We ran DSH on a neutral Si-on-Ge antisite in ordered Sn0.5Ge2Si0.5N4 (F-43m, cubic) (28 atoms/cell) and found that its calculated widest gap near the Fermi level is 3.706 eV and its calculated gap between filled and empty levels is 3.706 eV. We ran LDA+SOC on In substituting for Si in HfPdSi (Pnma) (1 in 8) and found that its substitution energy is 2.3 eV. We ran PET-OMat-S+D3(BJ) (machine-learned potential) on Al replacing Cd in AgCdInSe3 (silver cadmium indium selenide) (Cm, monoclinic) (on 1 of 6 sublattice sites) and found that its substitution energy is -0.4 eV. We ran r2SCAN on ordered Zn0.5Hg0.5GeP1.5As0.5 (P1, triclinic) and found that its volume is 22 Å³ per atom.